Compound; System; Functional; SHG walk-off angle (best PM direction, 2090 nm fundamental) [°]; Birefringence at 2090 nm; Shortest wavelength generated by phase-matched frequency doubling [nm]
orthorhombic GaLiS2; wavelength: 2090; crystal optics for second-harmonic generation (r2SCAN's bands, shifted to HSE06's gap); 1.2; 0.041; 653